DFT results

Task: estimate the r2SCAN result for the Zn_Al defect in Al7BN8 (Cm) (chemically ordered alloy, 4b site, 4 N neighbors, mean bond length 1.90 Å).
Answer: nearest-neighbour distance d_NN of Zn (neighbour: N), charge +3 1.84 Å, Zn displacement from the ideal lattice site, charge state +3 0.32 Å, nearest-neighbour distance d_NN of Zn (neighbour: N), charge +2 1.87 Å and Zn displacement from the ideal lattice site, charge state +2 0.28 Å

Q: What does ωB97M-V/SMD//B3LYP-D4 give for In–N bond cleavage in InCl2(H2O)-NH2 (a cluster model of InN) by HBr in aqueous solution (3 more waters included explicitly, 1 mol dm⁻³ etchant with its components already associated, metal first takes up the new ligand) (remark: this method missed its lab check; includes the metal's uptake of water; the metal may hold too few waters)?
A: The relative electronic energy of the pre-reactive complex (separated reactants set to zero) is -122.7 kJ/mol, the E_el(intermediate) − E_el(separated reactants) with the bond intact and a new non-H2O ligand on the metal is -129.6 kJ/mol, the electronic energy of the second transition state (In–N bond breaking) with respect to the isolated reactants is -75.9 kJ/mol and the E_el(product complex) − E_el(separated reactants) is -109.2 kJ/mol.

Q: What does ωB97M-V/SMD//B3LYP-D4 give for acidic Si–N hydrolysis (cluster: Si(CH3)2(NH2)-NHSiH3, model for: SiCN, etchant: aq. H3O⁺) (3 added explicit waters, c(etchant) = 1 mol/L, along the associative path) (remark: this method missed its lab check; ωB97M-V's Si-N barriers are far below those from measured etch rates)?
A: The gas-phase electronic energy term in the Gibbs free energy barrier ΔG‡ at 25 °C is 45.8 kJ/mol, the implicit solvation term in ΔG‡ (25 °C) is -6.1 kJ/mol, the ZPE part of the Gibbs barrier (25 °C) is -0.8 kJ/mol, the thermal enthalpy term ΔH‡_therm of the Gibbs energy of activation at 25 °C is -8.3 kJ/mol and the −TΔ‡S (25 °C) is 16.5 kJ/mol.

Q: What does transition-state theory on ωB97M-V//r2SCAN+rVV10 give for the ligand transfer F* + Al(CH3)3 → CH3* + AlF(CH3)2, which hands CH3 to a top Zr atom (originally bonded to 6 F) on ZrF4 (β polymorph), (100) surface (1.54 nm² supercell) (remark: r2SCAN+rVV10 missed its lab check on barriers; a higher saddle may lie on the way; a lower path may exist; the products lie above the transition state)?
A: The log10(k/s⁻¹) from the adsorbed state at 150 °C is 11.9.

Task: estimate the rev-vdW-DF2//r2SCAN+rVV10 result for the reaction PH3(g) + CH3* → PH2* + CH4(g) (exchange with a surface group; the molecule's H atom bonds to the surface group's C atom, and the rest of the molecule stays on the surface) at a surface Ga atom on otherwise clean GaP(001)-2×4 with mixed dimers (a neighbouring P bears H, 2.36 nm² cell) (remark: not checked against measurements).
Answer: energy barrier measured from the adsorbed state 1.79 eV, relative energy of the transition state (zero = separated reactants) 1.24 eV and reverse barrier from the adsorbed products 2.11 eV

Task: estimate the ωB97M-V/C-PCM//B3LYP-D4 result for the aqueous cleavage of the B-O bond of [B(OH)3-OSiH3]⁻ (a cluster model of borosilicate glass) by water (helped by H3PO4) (dissociative reaction path, 1 M etchant, 3 added explicit waters) (remark: this method missed its lab check; the change with temperature is unreliable).
Answer: lg(k/s⁻¹) per bond from Eyring theory at 80 °C and c(etchant) = 1 mol/L 5.7 and lg(k/s⁻¹) per bond from Eyring theory at 160 °C and c(etchant) = 1 mol/L 6.9

Q: What does r2SCAN+rVV10 on rescaled rev-vdW-DF2 geometries give for Pt substituting for one Si atom at a depth of 5.0 Å in Ni/Si-terminated NiSi(010) (shortest axis b, longest axis c) (remark: the same calculation in rev-vdW-DF2 missed its lab check on pure metals)?
A: The substitution energy of Pt for Si relative to bulk Pt and bulk Si is 1.61 eV.

Q: What does LAK on r2SCAN geometries give for a Zn atom (bonded to 4 O; 3.43 Å from the defect) at an O vacancy holding one H (charge -1; as H on metal; the missing O was bonded to 2 Ga and 1 Zn; nearest metals In at 1.8 Å, Zn at 2.1 Å, Ga at 2.7 Å, In at 3.0 Å and Ga at 3.1 Å) in amorphous InGaZnO_x (In/Ga/Zn molar ratio 1/1/2) (remark: such values missed their lab check; a learned potential made the glass; it may ionize in a larger cell; metals trap two of the electrons, and in HSE06 such forms are almost never as stable as charge +1; the sign means little, as η is near 1)?
A: The ⁶⁷Zn NQCC (C_Q) is -16.1 MHz.

Q: What does LAK ΔSCF on r2SCAN geometries give for a Ga atom (neighbours O at 1.76, 1.79 and 1.81 Å; nearest metal Zn at 3.10 Å; 2.25 Å from the defect) at an O vacancy (charge +2; the missing O was bonded to 1 In and 2 Ga; nearest metals Ga at 2.2 Å, In at 2.5 Å, Ga at 2.7 Å, Ga at 3.2 Å and In at 3.7 Å) in amorphous InGaZnO4 (cooled at 3 K/ps) (remark: not checked against measurements; a learned potential made the glass; includes a lasting rearrangement of the glass; without the cell's charged background, about 0.2 eV higher per unit of positive charge)?
A: The XPS chemical shift ΔE_b of the Ga 2p level relative to its mean in the defect-free film is 0.82 eV.

Task: estimate the HSE06 result for F on C's site in C (Fd-3m) (charge -1, spin 1, about C3v symmetry, nucleus: C with 4 C at 1.54 to 1.55 Å, 2.51 Å from the atom with the most spin, mean of 3 alike).
Answer: smallest-magnitude principal component of the carbon-13 HFC tensor 5.63 MHz, ¹³C hyperfine principal value A_2 (intermediate in magnitude) 7.79 MHz, principal ¹³C hyperfine coupling constant of largest magnitude 7.83 MHz and core-polarization correction to the ¹³C Fermi-contact hyperfine coupling -0.95 MHz

Q: What does DD-r2SCAN + one-dimensional multiphonon theory with HSE06 coupling give for the O_i defect in α-alumina (R-3c) (spin-polarized, total moment 1 μB at charge state +1 and 0 μB at charge state 0) (remark: the carrier changes its orbital on the way; from an extrapolated curve; near or past the s-wave limit, so it only shows fast capture; depends on where the coupling is taken; such values missed their lab check badly, and real capture can be far faster)?
A: The direct NMP hole capture cross section, 300 K, charge state 0 is 4.5e-14 cm².

Task: estimate the LDA result for a parallel bilayer of MoS2 midway between AbA BcB and AbA CaC stacking (sites lettered from the bottom, anions in capitals) (remark: not checked against measurements).
Answer: ΔE_tot w.r.t. AbA BcB stacking 19.56 meV per unit cell and distance from the top atomic plane of the lower layer to the bottom atomic plane of the upper layer 3.041 Å